Computed values

crystal	symmetry	case	theory	remark	result
H2O2 on Si0.5Ge0.5(100) where every dimer has OH on its Si atom and H on its Ge atom, these alternating sides along the row	-	molecular adsorption, coverage 0.82 nm⁻²	r2SCAN+rVV10	one random arrangement of the alloy; at best metastable, as a reacted form is lower in r2SCAN+rVV10	surface preparation energy (distortion to the adsorption geometry) 0.04 eV; adsorbate contribution to the deformation energy 0.02 eV; interaction energy of the deformed adsorbate and surface -0.76 eV; non-local van der Waals contribution to the adsorption energy -0.12 eV; ΔZPE of adsorption 0.05 eV; top harmonic vibrational wavenumber of the adsorbate 3610 1/cm
a-InGaZnO4 cooled at a rate of 270 × 10¹² K/s	-	Ga atom (bonded to 4 O; 3.61 Å from the defect) at an O vacancy (charge +2; the missing O was bonded to 1 In, 1 Ga and 2 Zn; nearest metals Ga at 2.2 Å, In at 2.4 Å, Zn at 2.7 Å, Zn at 2.9 Å and Ga at 3.3 Å)	r²SCAN	not checked against measurements; a learned potential made the glass; without the cell's charged background, about 0.2 eV higher per unit of positive charge; with the core hole its sign may differ	Ga 1s binding energy shift in the initial-state approximation, relative to the Ga mean in the pristine film -0.25 eV; initial-state Ga 1s core-level binding energy shift relative to the same atom in the defect-free structure -0.12 eV
sapphire (aluminum(III) oxide)	-	Ir_i defect, spin-polarized, total moment 0 μB at charge state -1 and 1 μB at charge state -2	HISS	the same atoms are lower as another defect; such values missed their lab check	vertical absorption energy for exciting an electron from the defect at charge -2 to the conduction band 4.55 eV; photon energy of vertical emission on hole capture at charge -2, if radiative 4.90 eV
AlN (aluminium nitride)	-	P_N defect, defect charge q = 0, n_def = 1 × 10^20 cm^-3, orientation-averaged	PBEsol (partly with r2SCAN force constants) + T-matrix and Boltzmann transport	the same calculation in r2SCAN missed its lab check	lattice thermal conductivity reduction at 300 K 48 %; defect contribution to the thermal resistivity at 300 K 2.9 m K/kW
cubic HfC (hafnium(IV) carbide)	No. 225	vacancy-mediated Cu diffusion, substituting for Hf, as a complex with a vacant Hf site	PBEsol on r2SCAN geometries	not checked against measurements; a lower path may be missing; activation energies built on it missed their lab check	Em (3D) 5.55 eV; maximum saddle-point energy of the dopant-moving jumps, with the lowest dopant–vacancy pair as zero 4.98 eV
rock salt-type AlN:Zn,V (33.3% Zn, 16.7% V, relative to all cations)	-	fully relaxed Al24Zn16V8N48 supercell, one special quasi-random structure	GGA-PBEsol	the same calculation in r2SCAN+rVV10 missed its lab check	relative energy with respect to the wurtzite phase 268.6 meV per formula unit
reaction CCHC* → CHC* + C* on Rh(111) precovered with 4.0 CO per nm²	-	slab area 1.01 × 10⁻¹⁴ cm² per cell	harmonic transition-state theory on RPBE//rev-vdW-DF2	-	log10 of the forward rate coefficient in s⁻¹ at 200 °C -0.2; log10 of the forward rate coefficient in s⁻¹ at 300 °C 2.2; log10 of the forward rate coefficient in s⁻¹ at 400 °C 4.0; common logarithm of the rate constant of the back reaction in s⁻¹ per site, at 300 °C and unit coverages 4.3
initially bare rutile-phase TiO2(110) with O replaced by Br (2 Br per O) at an areal density of 1.7 O nm⁻²	-	periodic surface cell, 1.15 nm² in area	r2SCAN+rVV10	a rebuilt layer, which a real surface needn't reach; from a provisional projection; sensitive to the slab's thickness	mean ICOHP per Br-Ti bond, added Br with 1 Ti neighbors -4.52 eV; avg. Br-Ti bond order from ICOBI, added Br on 1 Ti 1.11
bare Co(0001)	-	Cl atom (bonded to Mo) of intact adsorbed MoO2Cl2, coverage 1.19 per nm²	PBEsol ΔSCF on r2SCAN+rVV10 geometries	its lab check passed, but had no case like this; partly dissociated, with a bond stretched by over 18%; at best metastable, as a reacted form is lower	Cl 2p3/2 BE (vs. EF, one-point calibration to experiment) 198.11 eV
the reaction Ir(CH3)F5* + H* → IrF5* + CH4* on Al/Ir-terminated IrAl(110)	-	-	harmonic transition-state theory on RPBE//rev-vdW-DF2	only an estimate, as no saddle converged	log10 of the forward rate constant in s⁻¹ at 200 °C, per site at unit coverages 3.0; log10 of the forward rate constant in s⁻¹ at 300 °C, per site at unit coverages 5.1; log10 of the forward rate constant in s⁻¹ at 400 °C, per site at unit coverages 6.5; common logarithm of the rate constant of the back reaction in s⁻¹ per site, at 300 °C and unit coverages -4.7
wurtzite Al0.667Yb0.333N, 180° domain wall, (11-20) wall plane	-	armchair inversion domain boundary, single random configuration of 240 sites	PBEsol on r2SCAN+rVV10 geometries	not checked against measurements; the path didn't fully converge	mean areal energy barrier for flat-wall motion over one step 150 mJ/m²
gas-phase reaction Cu(acac)(PMe3) → Cu(acac) + PMe3	-	acac: acetylacetonato	a collision-limit estimate on CCSD(T)//PBE0-D3(BJ)	not checked against measurements	maximum possible log10 k∞ at 200 °C, k∞ in s⁻¹ -1.6; maximum possible log10 k∞ at 300 °C, k∞ in s⁻¹ 1.8; maximum possible log10 k∞ at 400 °C, k∞ in s⁻¹ 4.1
clean β-Si3N4(0001) slab	-	intact adsorbed aniline, adsorbed at a surface density of 0.67 × 10¹⁴ per cm²	r2SCAN on r2SCAN+rVV10 geometries	the surface is metastable, as it has a lower form	change in vacuum level on adsorption (after minus before) -1.14 eV
polar Pca2₁ phase of Hf0.5Zr0.5O2 with 6.25 cat.% Ge	-	film orientation (111), biaxial strain +2%, one Hf15Zr15Ge2O64 SQS, switching path: uniform, via Pbcm, oxygen through the cation planes	GGA-PBEsol	the same calculation in r2SCAN+rVV10 missed its lab check; real films switch at far lower fields	intrinsic coercive field from the maximum slope of the switching path, forward 20.4 MV/cm; backward-switching intrinsic Ec, from the steepest gradient of the energy–polarization path 18.0 MV/cm
a single Ir adatom at a close-packed step of Mo(110)	-	-	transition-state theory on r2SCAN+rVV10	this method missed its lab check on barriers; the slab's magnetism may be an artefact	Γ_hop per path on the terrace at 25 °C 0.0029 s⁻¹; Γ_hop per path on the terrace at 100 °C 2.5 s⁻¹; Γ_hop per path on the terrace at 250 °C 5500 s⁻¹; Γ_hop per path on the terrace at 400 °C 400000 s⁻¹
gaseous RhOCl2⁻	-	triplet, anion of: dichlorooxorhodium	ωB97X-D3(BJ)	-	Rh–O interatomic distance 1.679 Å; Rh–Cl distance (center to ligand) 2.327 Å; Cl–Rh–Cl angle 145 °; angle Cl-Rh-O 107 °
rutile-structured TiO2 with Y-for-Ti and F-for-O substitutions (1 and 1, respectively, per 8-f.u. supercell)	-	minimum-energy configuration among those examined, no residual stress, sp. gr. Cm, rutile parent-cell axes (a ≤ b)	GGA-PBEsol	not checked against measurements; undoped rutile TiO2 comes out much too soft; includes local shifts around the defects	average polar shift of Ti in the a direction 0.057 Å; mean Ti polar displacement along the b axis 0.057 Å; mean polar off-centring of titanium along the c axis 0.004 Å; point-charge polarization with formal ionic charges 14.6 μC/cm2
Nb-substituted 2H-MoTe2 (P63/mmc, 12.5% of the Mo sublattice, 1.6×10²¹ dopants/cm³)	-	layered bulk, neutral dopants in a periodic supercell, undoped r2SCAN+rVV10 lattice parameters, without SOC	LAK on r2SCAN+rVV10 geometries	not checked against measurements	total spin moment per impurity 0.16 Bohr magnetons; local magnetic moment of Nb 0.01 Bohr magnetons; magnetic moment on the atoms neighboring Nb 0.00 Bohr magnetons
monoclinic (P21/c) ZrO2 with La on 6.25% of the cation sites and Nb on 6.25% of the cation sites	-	clamped to the polar phase's (001) plane at 0% biaxial strain, in its own lowest orientation, one quasi-random Zr28La2Nb2O64 cell	HSE06 on r2SCAN+rVV10 geometries	not checked against measurements	theoretical band gap (counting any defect levels) 4.62 eV
non-crystalline In-Ga oxide of metal composition In:Ga = 1:2	-	Ga atom (neighbours O at 1.77, 1.78 and 1.82 Å; nearest metal Ga at 3.20 Å; 2.11 Å from the defect) at an O vacancy (charge +2; the missing O was bonded to 2 In and 1 Ga; nearest metals Ga at 2.1 Å, In at 2.4 Å, In at 2.7 Å, Ga at 3.0 Å and Ga at 3.4 Å)	HSE06 ΔSCF on r2SCAN geometries	not checked against measurements; a learned potential made the glass; without the cell's charged background, about 0.2 eV higher per unit of positive charge	EB(Ga 2p) − ⟨EB(Ga 2p, defect-free film)⟩ 1.20 eV
non-crystalline SiCN hydrogenated to 39 at.% H (cell formula Si36N22C28H54)	-	reaction Si-N + NH3 → Si-NH2 + H-N of one molecule with one Si-N bond, one typical site, r(Si–N) = 1.72 Å, CN of attacked Si = 2 N + 2 C, CN of leaving N = 3 Si, θ(Si–N–Si) = 113°, 121° from the reacting bond	r2SCAN on r2SCAN+rVV10 geometries	the same calculation in r2SCAN+rVV10 missed its lab check on reaction energies; the glass is a bond-switching model; other bonds change too; the attacked bond doesn't fully break	reaction energy relative to the gas-phase molecule and the pristine glass (negative = exothermic) 1.67 eV
hydroxylated bixbyite In2O3(111), with 3.4 bridging OH per nm²	-	C atom (in C2H5S; bonded to 3 H and C) of reacted EtSH (split into C2H5S (on In) and H (on O)), coverage 0.56 per nm²	r2SCAN ΔSCF on r2SCAN+rVV10 geometries	not checked against measurements; other products may be lower	C 1s core-level shift (CLS) with respect to carbon bonded to 3 H and one C in the free ethanethiol molecule -1.55 eV; initial-state part of the C 1s shift (relative to C bonded to 3 H and C in gaseous EtSH) -0.45 eV; final-state (screening) part of the C 1s shift (relative to C bonded to 3 H and C in gaseous EtSH) -1.10 eV
non-crystalline In–Ga–Zn oxide with [In]:[Ga]:[Zn] = 3:1:1	-	O atom (bonded to 2 In, 1 Ga and 1 Zn; 3.93 Å from the defect) at interstitial H (charge -1; as H on metal; nearest metals In at 1.8 Å, In at 2.2 Å, Ga at 2.9 Å, In at 3.0 Å and Zn at 3.7 Å)	LAK on r2SCAN geometries	such values missed their lab check; a learned potential made the glass; usually not the lowest form at this charge; includes a lasting rearrangement of the glass	¹⁷O NMR quadrupolar coupling parameter C_Q -1.95 MHz
the reaction ZnCl* → Zn* + Cl* on Ir(111)	-	-	harmonic transition-state theory on optB88-vdW//rev-vdW-DF2	the same calculation in rev-vdW-DF2 missed its lab check on barriers	log10 of the forward rate coefficient in s⁻¹ at 200 °C 6.7; log10 of the forward rate coefficient in s⁻¹ at 300 °C 7.6; log10 of the forward rate coefficient in s⁻¹ at 400 °C 8.3; common logarithm of the rate constant of the back reaction in s⁻¹ per site, at 300 °C and unit coverages 11.0